DFT results

compound  space group  method  result
Pd8GeSb2  Immm  r2SCAN  absorptive part of the interband relative permittivity at 0.5 eV 65; absorptive part of the interband relative permittivity at 0.75 eV 58; absorptive part of the interband relative permittivity at 1 eV 44; absorptive part of the interband relative permittivity at 1.25 eV 35; absorptive part of the interband relative permittivity at 1.5 eV 31; absorptive part of the interband relative permittivity at 2 eV 18
Sr-Ag-Zn compound Sr4Ag2Zn  R-3m  r2SCAN  absorptive part of the interband relative permittivity at 0.5 eV 63; absorptive part of the interband relative permittivity at 0.75 eV 58; absorptive part of the interband relative permittivity at 1 eV 28; absorptive part of the interband relative permittivity at 1.25 eV 17; absorptive part of the interband relative permittivity at 1.5 eV 12; absorptive part of the interband relative permittivity at 2 eV 4.3
Hf-Pd-Zn compound HfPd5Zn  P4/mmm  r2SCAN  absorptive part of the interband relative permittivity at 0.5 eV 30; absorptive part of the interband relative permittivity at 0.75 eV 19; absorptive part of the interband relative permittivity at 1 eV 13; absorptive part of the interband relative permittivity at 1.25 eV 10; absorptive part of the interband relative permittivity at 1.5 eV 11; absorptive part of the interband relative permittivity at 2 eV 16
La3Au9In2  Immm  r2SCAN  absorptive part of the interband relative permittivity at 3 eV 8.9; absorptive part of the interband relative permittivity at 5 eV 6.9
Y-Pt-Al compound YPtAl2  Cmcm  r2SCAN  absorptive part of the interband relative permittivity at 0.5 eV 27; absorptive part of the interband relative permittivity at 0.75 eV 27; absorptive part of the interband relative permittivity at 1 eV 21; absorptive part of the interband relative permittivity at 1.25 eV 15; absorptive part of the interband relative permittivity at 1.5 eV 18; absorptive part of the interband relative permittivity at 2 eV 23
Zr2Co  I4/mcm  r2SCAN  absorptive part of the interband relative permittivity at 3 eV 15; absorptive part of the interband relative permittivity at 5 eV 9.0
Cu-Ag compound Cu2Ag7  I4/mmm  r2SCAN  absorptive part of the interband relative permittivity at 3 eV 2.4; absorptive part of the interband relative permittivity at 5 eV 3.9
LaPdAlGe2 (lanthanum palladium aluminum germanide)  I-4m2  r2SCAN  absorptive part of the interband relative permittivity at 3 eV 16; absorptive part of the interband relative permittivity at 5 eV 10
La-Ni-Cu-Zn compound LaNiCuZn2  Imm2  r2SCAN  absorptive part of the interband relative permittivity at 0.5 eV 102; absorptive part of the interband relative permittivity at 0.75 eV 85; absorptive part of the interband relative permittivity at 1 eV 50; absorptive part of the interband relative permittivity at 1.25 eV 26; absorptive part of the interband relative permittivity at 1.5 eV 21; absorptive part of the interband relative permittivity at 2 eV 16
Ti2GaC (titanium gallium carbide)  R3m  r2SCAN  absorptive part of the interband relative permittivity at 3 eV 15; absorptive part of the interband relative permittivity at 5 eV 12
Ca-Pt-Ga-Al compound CaPt2GaAl  I-4m2  r2SCAN  absorptive part of the interband relative permittivity at 3 eV 7.0; absorptive part of the interband relative permittivity at 5 eV 4.5
Ca-Cu-Au-Ga compound CaCuAuGa2  I-4m2  r2SCAN  absorptive part of the interband relative permittivity at 3 eV 5.5; absorptive part of the interband relative permittivity at 5 eV 7.2
NiS2 (nickel sulfide)  P2_1/c  r2SCAN+rVV10  absorptive part of the interband relative permittivity at 3 eV 12; absorptive part of the interband relative permittivity at 5 eV 7.1
La-Rh-Ag-Au compound La4RhAgAu2  R-3m  r2SCAN  absorptive part of the interband relative permittivity at 0.5 eV 51; absorptive part of the interband relative permittivity at 0.75 eV 30; absorptive part of the interband relative permittivity at 1 eV 22; absorptive part of the interband relative permittivity at 1.25 eV 15; absorptive part of the interband relative permittivity at 1.5 eV 12; absorptive part of the interband relative permittivity at 2 eV 19
Sc-Rh-Pd-Pt compound ScRhPdPt  Pmmm  r2SCAN  absorptive part of the interband relative permittivity at 3 eV 19; absorptive part of the interband relative permittivity at 5 eV 8.2
δ3-MoN  -  r2SCAN  absorptive part of the interband relative permittivity at 3 eV 17; absorptive part of the interband relative permittivity at 5 eV 10
Zr6FeZn2  P-62m  r2SCAN  absorptive part of the interband relative permittivity at 0.5 eV 96; absorptive part of the interband relative permittivity at 0.75 eV 62; absorptive part of the interband relative permittivity at 1 eV 42; absorptive part of the interband relative permittivity at 1.25 eV 29; absorptive part of the interband relative permittivity at 1.5 eV 25; absorptive part of the interband relative permittivity at 2 eV 21
Y2MgRh5Ge2  P4/mbm  r2SCAN  absorptive part of the interband relative permittivity at 3 eV 9.5; absorptive part of the interband relative permittivity at 5 eV 8.4
Pt-Zr-In compound Pt2ZrIn  Pmmn  r2SCAN  absorptive part of the interband relative permittivity at 0.5 eV 52; absorptive part of the interband relative permittivity at 0.75 eV 40; absorptive part of the interband relative permittivity at 1 eV 26; absorptive part of the interband relative permittivity at 1.25 eV 22; absorptive part of the interband relative permittivity at 1.5 eV 22; absorptive part of the interband relative permittivity at 2 eV 20
Ti-Ir-Zn compound Ti2Ir3Zn2  C2/m  r2SCAN  absorptive part of the interband relative permittivity at 0.5 eV 25; absorptive part of the interband relative permittivity at 0.75 eV 26; absorptive part of the interband relative permittivity at 1 eV 25; absorptive part of the interband relative permittivity at 1.25 eV 21; absorptive part of the interband relative permittivity at 1.5 eV 21; absorptive part of the interband relative permittivity at 2 eV 24
Ba-Pd-Ga compound BaPd5Ga3  Cmcm  r2SCAN  absorptive part of the interband relative permittivity at 0.5 eV 84; absorptive part of the interband relative permittivity at 0.75 eV 57; absorptive part of the interband relative permittivity at 1 eV 36; absorptive part of the interband relative permittivity at 1.25 eV 27; absorptive part of the interband relative permittivity at 1.5 eV 20; absorptive part of the interband relative permittivity at 2 eV 15
Ca-Pt-Zn-Ga compound Ca2PtZn3Ga4  P-4m2  r2SCAN  absorptive part of the interband relative permittivity at 0.5 eV 76; absorptive part of the interband relative permittivity at 0.75 eV 45; absorptive part of the interband relative permittivity at 1 eV 23; absorptive part of the interband relative permittivity at 1.25 eV 16; absorptive part of the interband relative permittivity at 1.5 eV 19; absorptive part of the interband relative permittivity at 2 eV 13
RhPt3B (rhodium platinum boride)  Immm  r2SCAN  absorptive part of the interband relative permittivity at 0.5 eV 139; absorptive part of the interband relative permittivity at 0.75 eV 70; absorptive part of the interband relative permittivity at 1 eV 40; absorptive part of the interband relative permittivity at 1.25 eV 28; absorptive part of the interband relative permittivity at 1.5 eV 22; absorptive part of the interband relative permittivity at 2 eV 14
LaPd4Si2 (lanthanum palladium silicide)  P4_2/mnm  r2SCAN  absorptive part of the interband relative permittivity at 0.5 eV 71; absorptive part of the interband relative permittivity at 0.75 eV 49; absorptive part of the interband relative permittivity at 1 eV 32; absorptive part of the interband relative permittivity at 1.25 eV 36; absorptive part of the interband relative permittivity at 1.5 eV 24; absorptive part of the interband relative permittivity at 2 eV 16
Y2Rh5B4  Fmmm  r2SCAN  absorptive part of the interband relative permittivity at 0.5 eV 29; absorptive part of the interband relative permittivity at 0.75 eV 33; absorptive part of the interband relative permittivity at 1 eV 32; absorptive part of the interband relative permittivity at 1.25 eV 31; absorptive part of the interband relative permittivity at 1.5 eV 27; absorptive part of the interband relative permittivity at 2 eV 20
VH2 (vanadium hydride)  I4/mmm  r2SCAN  absorptive part of the interband relative permittivity at 0.5 eV 2.7; absorptive part of the interband relative permittivity at 0.75 eV 3.0; absorptive part of the interband relative permittivity at 1 eV 2.4; absorptive part of the interband relative permittivity at 1.25 eV 5.6; absorptive part of the interband relative permittivity at 1.5 eV 16; absorptive part of the interband relative permittivity at 2 eV 21
LaPdGa3  I-4m2  r2SCAN  absorptive part of the interband relative permittivity at 3 eV 11; absorptive part of the interband relative permittivity at 5 eV 8.7
Pt-Ag-Au compound PtAg4Au  C2/m  r2SCAN  absorptive part of the interband relative permittivity at 0.5 eV 51; absorptive part of the interband relative permittivity at 0.75 eV 34; absorptive part of the interband relative permittivity at 1 eV 21; absorptive part of the interband relative permittivity at 1.25 eV 15; absorptive part of the interband relative permittivity at 1.5 eV 12; absorptive part of the interband relative permittivity at 2 eV 11
La-Ag-Au-Al compound La2Ag3AuAl4  P-4m2  r2SCAN  absorptive part of the interband relative permittivity at 0.5 eV 65; absorptive part of the interband relative permittivity at 0.75 eV 38; absorptive part of the interband relative permittivity at 1 eV 26; absorptive part of the interband relative permittivity at 1.25 eV 20; absorptive part of the interband relative permittivity at 1.5 eV 16; absorptive part of the interband relative permittivity at 2 eV 16
LaMg4Zn2  Cmmm  r2SCAN  absorptive part of the interband relative permittivity at 0.5 eV 82; absorptive part of the interband relative permittivity at 0.75 eV 52; absorptive part of the interband relative permittivity at 1 eV 33; absorptive part of the interband relative permittivity at 1.25 eV 24; absorptive part of the interband relative permittivity at 1.5 eV 27; absorptive part of the interband relative permittivity at 2 eV 20
Ca-Pd-Zn compound CaPdZn4  F-43m  r2SCAN  absorptive part of the interband relative permittivity at 3 eV 12; absorptive part of the interband relative permittivity at 5 eV 6.1
Ba-La-Ir compound BaLaIr  P-3m1  r2SCAN+rVV10  absorptive part of the interband relative permittivity at 0.5 eV 47; absorptive part of the interband relative permittivity at 0.75 eV 25; absorptive part of the interband relative permittivity at 1 eV 21; absorptive part of the interband relative permittivity at 1.25 eV 13; absorptive part of the interband relative permittivity at 1.5 eV 9.8; absorptive part of the interband relative permittivity at 2 eV 4.1